rev-vdW-DF2 predicts that a 6-layer stack of MoS2 in AbA BcB CaC BcB CaC BcB stacking (sites lettered from the bottom, anions in capitals) (remark: not checked against measurements) has an average electrostatic potential at the atoms of layer 2 relative to those of layer 1 (layers numbered from the bottom) of -53.1 mV, an average electrostatic potential at the atoms of layer 3 relative to those of layer 2 (layers numbered from the bottom) of -61.6 mV, an average electrostatic potential at the atoms of layer 4 relative to those of layer 3 (layers numbered from the bottom) of 60.5 mV, an average electrostatic potential at the atoms of layer 5 relative to those of layer 4 (layers numbered from the bottom) of -60.6 mV and an average electrostatic potential at the atoms of layer 6 relative to those of layer 5 (layers numbered from the bottom) of 51.4 mV.
optB86b-vdW predicts that a 4-layer stack of GaSe in AbbA CaaC AbbA BccB stacking (sites lettered from the bottom, anions in capitals) (remark: not checked against measurements) has an average electrostatic potential at the atoms of layer 2 relative to those of layer 1 (layers numbered from the bottom) of 36.1 mV, an average electrostatic potential at the atoms of layer 3 relative to those of layer 2 (layers numbered from the bottom) of -24.5 mV and an average electrostatic potential at the atoms of layer 4 relative to those of layer 3 (layers numbered from the bottom) of -35.2 mV.